DFT results

C12H9Cl2N3O4 (P-1) | r²SCAN+rVV10 | closest H–N contact distance 1.02 Å | closest C–H contact distance 1.08 Å | closest H–O contact distance 1.08 Å | closest C–O contact distance 1.23 Å | closest C–N contact distance 1.32 Å | closest C–C contact distance 1.37 Å
C20H15OPS2 (P-1) | r²SCAN+rVV10 | closest C–H contact distance 1.08 Å | closest C–C contact distance 1.37 Å | closest P–O contact distance 1.50 Å | closest C–S contact distance 1.71 Å
AgAuZnGa (F-43m) | r2SCAN | closest Ag–Ga contact distance 2.76 Å | closest Ag–Zn contact distance 2.76 Å | closest Au–Zn contact distance 2.76 Å
KBe2InF8 (C2/m) | r2SCAN | closest Be–F contact distance 1.47 Å | closest In–F contact distance 2.06 Å | closest K–F contact distance 2.69 Å
AgAu2Sb (Pmc21) | r2SCAN | closest Au–Sb contact distance 2.78 Å | closest Au–Au contact distance 2.79 Å | closest Ag–Ag contact distance 2.91 Å
AsGa2MnO8 (Cmmm) | r²SCAN+U | closest As–O contact distance 1.82 Å | closest Mn–O contact distance 1.85 Å | closest Ga–O contact distance 1.92 Å
Al4TiY (F-43m) | r2SCAN | closest Al–Al contact distance 2.67 Å | closest Ti–Al contact distance 3.14 Å | closest Y–Al contact distance 3.15 Å
Pt3RhW (C2/c) | r2SCAN | closest W–Rh contact distance 2.70 Å | closest Pt–Pt contact distance 2.72 Å
AgIn3La3Pt2 (P-62m) | r2SCAN | closest Ag–In contact distance 2.87 Å | closest Pt–In contact distance 2.99 Å | closest La–Pt contact distance 3.13 Å
Ga3GePt4Y2 (P-4m2) | r2SCAN | closest Pt–Ga contact distance 2.44 Å | closest Pt–Ge contact distance 2.52 Å | closest Y–Pt contact distance 3.15 Å
CeF6Pb (P2/c) | r2SCAN | closest Ce–F contact distance 2.19 Å | closest Pb–F contact distance 2.38 Å
Li2TaNbO4 (P-6m2) | r2SCAN | closest Li–O contact distance 2.11 Å | closest Nb–O contact distance 2.13 Å | closest Ta–O contact distance 2.14 Å